Calculated properties

DFT (r2SCAN) run on AlN [P63mc], wurtzite structure, under a constant hydrostatic tension of 2 GPa, in tension along [2-1-10], other stresses relaxed, stress and strain counted from the hydrostatic state finished: ΔV/V0 at 1% tensile strain = 0.5 %, ΔV/V0 at 2.5% tensile strain = 1.3 %, ΔV/V0 at 5% tensile strain = 2.4 %, ΔV/V0 at 7.5% tensile strain = 3.3 %, ΔV/V0 at 10% tensile strain = 4.2 %, ΔV/V0 at 12.5% tensile strain = 4.6 %
DFT (r2SCAN) run on silicon (Si) [No. 227], ordered Ge-for-Si substitution (1 per 8 Si sites), neutral Si₇Ge supercell, space group P-43m, (111)[11-2] shear, all other stress components relaxed finished: ΔV/V0 at shear strain γ = 1.4% = 0.0 %, ΔV/V0 at shear strain γ = 3.5% = 0.0 %, ΔV/V0 at shear strain γ = 7% = -0.1 %, ΔV/V0 at shear strain γ = 10.5% = -0.2 %, ΔV/V0 at shear strain γ = 14% = -0.5 %, ΔV/V0 at shear strain γ = 17.5% = -0.9 %
DFT (r2SCAN) run on rhodium (Rh) [No. 225], under uniaxial compression along [111], all other stress components relaxed (remark: run without spin, though a magnetic state lies lower at the highest stress) finished: relative volume change at 0.8% compressive strain = -0.4 %, relative volume change at 2% compressive strain = -1.1 %, relative volume change at 4% compressive strain = -2.1 %, relative volume change at 6% compressive strain = -2.9 %, relative volume change at 8% compressive strain = -3.6 %, relative volume change at 10% compressive strain = -3.8 %
DFT (r2SCAN) run on Ta [Im-3m], in uniaxial strain normal to (100), lateral lattice held (remark: past the first instability in r2SCAN) finished: ΔV/V0 at 57% tensile strain = 57.0 %, ΔV/V0 at 60% tensile strain = 60.0 %, ΔV/V0 at 63% tensile strain = 63.0 %, ΔV/V0 at 66% tensile strain = 66.0 %, ΔV/V0 at 69% tensile strain = 69.0 %
DFT (r2SCAN) run on germanium (Ge) [No. 227], under uniaxial compression along [110], all other stress components relaxed finished: relative volume change at 0.8% compressive strain = -0.5 %, relative volume change at 2% compressive strain = -1.3 %, relative volume change at 4% compressive strain = -2.6 %, relative volume change at 6% compressive strain = -3.9 %, relative volume change at 8% compressive strain = -5.1 %, relative volume change at 10% compressive strain = -6.3 %
DFT (r2SCAN) run on gallium nitride (GaN) [No. 186], ordered Al-for-Ga substitution (1 per 4 Ga sites), wurtzite, charge-neutral Ga₃AlN₄ cell, space group P3m1, Al occupying entire (0001) planes, (10-10)[-12-10] shear with all other stress components relaxed finished: ΔV/V0 at shear strain γ = 1.4% = 0.0 %, ΔV/V0 at shear strain γ = 3.5% = 0.0 %, ΔV/V0 at shear strain γ = 7% = -0.1 %, ΔV/V0 at shear strain γ = 10.5% = -0.3 %, ΔV/V0 at shear strain γ = 14% = -0.5 %, ΔV/V0 at shear strain γ = 17.5% = -0.9 %
DFT (r2SCAN) run on TaN [P-6m2], WC-type structure, under a constant hydrostatic pressure of 4 GPa, in tension along [0001], other stresses relaxed, stress and strain counted from the hydrostatic state finished: ΔV/V0 at 1% tensile strain = 0.7 %, ΔV/V0 at 2.5% tensile strain = 1.6 %, ΔV/V0 at 5% tensile strain = 3.4 %, ΔV/V0 at 7.5% tensile strain = 5.2 %, ΔV/V0 at 10% tensile strain = 7.1 %, ΔV/V0 at 12.5% tensile strain = 9.0 %
DFT (r2SCAN) run on silicon nitride (Si₃N₄) [No. 176], β-Si₃N₄ type, [10-10] tension, other stress components relaxed finished: ΔV/V0 at 15% tensile strain = 7.9 %, ΔV/V0 at 17.5% tensile strain = 9.4 %, ΔV/V0 at 20% tensile strain = 11.1 %, ΔV/V0 at 21.2% tensile strain = 12.1 %, ΔV/V0 at 21.6% tensile strain = 12.4 %, ΔV/V0 at 21.9% tensile strain = 12.7 %